| formula | space group | system | method | remark | result |
|---|---|---|---|---|---|
| RhAl | Pm-3m | unsupported (111) film with a thickness of 0.77 nm, made, conduction along [1-21] at 300 K, 9 layers of atoms, each face ending in aluminum | r2SCAN meta-GGA | not checked against measurements | ballistic conductance per width G/W at -0.2 eV relative to the Fermi level 6.19 G₀/nm; ballistic conductance per width G/W at -0.1 eV relative to the Fermi level 5.76 G₀/nm; ballistic conductance per width G/W at +0.1 eV relative to the Fermi level 5.78 G₀/nm; ballistic conductance per width G/W at +0.2 eV relative to the Fermi level 6.18 G₀/nm |
| CuAl2 | I4/mcm | unsupported (110) film with a thickness of 1.84 nm, made, ordered fluorine adsorption at 4.9 atoms/nm² on the upper face of a slab of 17 atomic planes, each side ending in Al initially 1.35 Å from the Al plane beneath, conduction along [001] at 300 K | RPBE on rescaled r2SCAN geometries | not checked against measurements | ballistic-limit G/W 15.4 G₀/nm; ballistic conductance per unit cross-sectional area 0.637 ×10¹⁵ S/m²; ballistic conductance per unit area normalised by its bulk value 0.564; conductivity normalised by its bulk value at the same constant τ 0.367; fraction of the adsorbate-free film's ballistic conductance along the same lattice direction 0.736 |
| NbAs | I41md | free-standing 0.69 nm thick (100) film, 4 atomic layers, 300 K, current along [001] | PBEsol on rescaled r2SCAN geometries | not checked against measurements; a slightly lower magnetic state may exist | ballistic-limit G/W 2.24 G₀/nm; ballistic conductance per unit cross-sectional area 0.252 ×10¹⁵ S/m²; ballistic conductance per unit area normalised by its bulk value 11.3; conductivity normalised by its bulk value at the same constant τ 8.68 |
| CoSi2 | Fm-3m | unsupported (110) film with a thickness of 0.38 nm, made, 2-monolayer film, J ∥ [001], 300 K | PBEsol on rescaled r2SCAN geometries | not checked against measurements | ballistic-limit G/W 2.99 G₀/nm; ballistic conductance per unit cross-sectional area 0.616 ×10¹⁵ S/m²; ballistic conductance per unit area normalised by its bulk value 0.765; conductivity normalised by its bulk value at the same constant τ 0.375 |
| TiSi2 | Fddd | unsupported (001) film with a thickness of 1.7 nm, made, axes a, b, c in increasing length, film of 8 atomic layers with an ordered H adsorbate layer of 5.1 atoms per nm² on top, conduction along [100] at 300 K | r2SCAN meta-GGA | not checked against measurements | ballistic conductance per width G/W at -0.2 eV relative to the Fermi level 11.8 G₀/nm; ballistic conductance per width G/W at -0.1 eV relative to the Fermi level 11.1 G₀/nm; ballistic conductance per width G/W at +0.1 eV relative to the Fermi level 10.5 G₀/nm; ballistic conductance per width G/W at +0.2 eV relative to the Fermi level 11.7 G₀/nm |
| CoSi | P2_13 | unsupported (110) film with a thickness of 1.24 nm, made, 24-atomic-layer slab, Si-terminated on both sides, each cut 0.58 Å above the next Co/Si layer, transport along [1-10] at 300 K | RPBE on rescaled r2SCAN geometries | not checked against measurements; functionals differ widely on its moments | ballistic-limit G/W 3.59 G₀/nm; ballistic conductance per unit cross-sectional area 0.221 ×10¹⁵ S/m²; ballistic conductance per unit area normalised by its bulk value 2.92; conductivity normalised by its bulk value at the same constant τ 2.18; G↑/(G↑ + G↓) in the ballistic limit (↑ = majority spin) 63 % |
| PtAl | P2_13 | unsupported (111) film with a thickness of 0.56 nm, made, [1-21] transport at 300 K, 8 atomic planes, top and bottom surfaces differ, upper one terminated by Pt and cut 0.87 Å above the nearest underlying Al plane | PBEsol + non-self-consistent spin-orbit coupling on rescaled r2SCAN geometries | not checked against measurements | ballistic conductance per width G/W at -0.2 eV relative to the Fermi level 2.91 G₀/nm; ballistic conductance per width G/W at -0.1 eV relative to the Fermi level 3.13 G₀/nm; ballistic conductance per width G/W at +0.1 eV relative to the Fermi level 2.20 G₀/nm; ballistic conductance per width G/W at +0.2 eV relative to the Fermi level 2.45 G₀/nm |
| RuAl | Pm-3m | unsupported (110) film with a thickness of 0.63 nm, made, 3 layers of atoms, upper face decorated with ordered fluorine adatoms (7.9 nm⁻²), J ∥ [001], T = 300 K | r2SCAN meta-GGA | not checked against measurements | ballistic conductance per width G/W at -0.2 eV relative to the Fermi level 10.5 G₀/nm; ballistic conductance per width G/W at -0.1 eV relative to the Fermi level 8.69 G₀/nm; ballistic conductance per width G/W at +0.1 eV relative to the Fermi level 6.66 G₀/nm; ballistic conductance per width G/W at +0.2 eV relative to the Fermi level 6.67 G₀/nm |
| Ta | Im-3m | unsupported (110) film with a thickness of 1.4 nm, made, 6-monolayer film, J ∥ [1-1-1], 300 K | PBEsol on rescaled r2SCAN geometries | not checked against measurements | ballistic conductance per width G/W at -0.2 eV relative to the Fermi level 25.7 G₀/nm; ballistic conductance per width G/W at -0.1 eV relative to the Fermi level 24.5 G₀/nm; ballistic conductance per width G/W at +0.1 eV relative to the Fermi level 24.3 G₀/nm; ballistic conductance per width G/W at +0.2 eV relative to the Fermi level 23.8 G₀/nm |
| MoP | P-6m2 | unsupported (0001) film with a thickness of 1.11 nm, made, 7-atomic-layer slab, Mo termination on both surfaces, ordered O overlayer adsorbed on the upper one at a coverage of 5.5 atoms/nm², 300 K, current ∥ [1-100] | r2SCAN meta-GGA | not checked against measurements | ballistic conductance per width G/W at -0.2 eV relative to the Fermi level 9.81 G₀/nm; ballistic conductance per width G/W at -0.1 eV relative to the Fermi level 8.83 G₀/nm; ballistic conductance per width G/W at +0.1 eV relative to the Fermi level 6.23 G₀/nm; ballistic conductance per width G/W at +0.2 eV relative to the Fermi level 6.21 G₀/nm |
| Ir | Fm-3m | free-standing 1.16 nm thick (100) film, 6 atomic layers, with 6.7 O atoms/nm² adsorbed in an ordered layer on the top face, 300 K, current along [011] | RPBE on rescaled r2SCAN geometries | not checked against measurements | ballistic conductance per width G/W at -0.2 eV relative to the Fermi level 18.5 G₀/nm; ballistic conductance per width G/W at -0.1 eV relative to the Fermi level 18.1 G₀/nm; ballistic conductance per width G/W at +0.1 eV relative to the Fermi level 19.2 G₀/nm; ballistic conductance per width G/W at +0.2 eV relative to the Fermi level 18.3 G₀/nm |
| Mo | Im-3m | unsupported (111) film with a thickness of 0.91 nm, made, 10-monolayer film, J ∥ [10-1], 300 K | r2SCAN meta-GGA | not checked against measurements | ballistic conductance per width G/W at -0.2 eV relative to the Fermi level 8.12 G₀/nm; ballistic conductance per width G/W at -0.1 eV relative to the Fermi level 6.47 G₀/nm; ballistic conductance per width G/W at +0.1 eV relative to the Fermi level 6.98 G₀/nm; ballistic conductance per width G/W at +0.2 eV relative to the Fermi level 6.29 G₀/nm |